## Bi2 Pd1 Pt1 Sr1 (P21/m)
r2SCAN+rVV10 results
remark: metallic, and in good metals electrons carry most of the heat
bulk-to-shear modulus ratio: 4.88
longitudinal sound velocity vL: 3.11 km s⁻¹
S-wave velocity VS: 1.25 km s⁻¹
average sound velocity: 1.41 km s⁻¹
Debye temperature TD: 143 K
minimum phonon thermal conductivity: 0.36 W/(m K)

## O4 Se3 Y4 (Amm2)
r²SCAN results
bulk-to-shear modulus ratio: 2.58
longitudinal sound velocity vL: 5.14 km s⁻¹
S-wave velocity VS: 2.60 km s⁻¹
average sound velocity: 2.91 km s⁻¹
Debye temperature TD: 331 K
minimum phonon thermal conductivity: 0.84 W/(m K)

## Ag4 Au4 Sn1 (I4/mmm)
r²SCAN results
remark: metallic, and in good metals electrons carry most of the heat
bulk-to-shear modulus ratio: 5.10
longitudinal sound velocity vL: 3.26 km s⁻¹
S-wave velocity VS: 1.29 km s⁻¹
average sound velocity: 1.46 km s⁻¹
Debye temperature TD: 166 K
minimum phonon thermal conductivity: 0.47 W/(m K)

## Pt1 Rh1 Te3 (R-3m)
r2SCAN+rVV10 results
remark: metallic, and in good metals electrons carry most of the heat
bulk-to-shear modulus ratio: 2.62
longitudinal sound velocity vL: 3.14 km s⁻¹
S-wave velocity VS: 1.58 km s⁻¹
average sound velocity: 1.77 km s⁻¹
Debye temperature TD: 184 K
minimum phonon thermal conductivity: 0.43 W/(m K)